Within MACE-MPA-0 (machine-learned potential), VRuN2 (space group P-6) is found to have a volume per atom of 10 Å3/atom.

Within PBEsol, cobalt palladium nickel germanide (CoPdNi2Ge4) (space group No. 6) is found to have a volume per atom of 14 Å3/atom.

B2 CoAl (space group No. 221) (uniaxial strain ε = +2% along [111]) was studied in r2SCAN, where its frequency of the lowest Γ-point optical mode (negative values denote imaginary frequencies) equals 320.6 cm-1.

NaBiTeSe (space group No. 156) (P3m1-type order, 17% pairs of dissimilar atoms) was studied in HSE06@PBE, where its theoretical energy band gap equals 1.0 eV.

Within SCAN, Al4AsSb3 (space group No. 121) ((001) in-plane biaxial strain of -2.4%) is found to have an electron effective mass m* of 0.32 m₀.

AlP (space group Pa-3) was studied in r2SCAN+D3(BJ), where its incompressibility equals 91 GPa. As measured, AlP (F-43m) has a bulk modulus of 95 GPa.

Within SevenNet-l3i5+D3(BJ) (machine-learned potential), Mg4ZnO5 (space group Immm) is found to have an incompressibility of 156 GPa.

Within HSE06@PBE, 1T-HfSe2 (space group P-3m1) is found to have a theoretical energy band gap of 1.0 eV. In experiments on HfSe2 (P-3m1), the band gap is 1.13 eV (CdI2 type, indirect, optical absorption).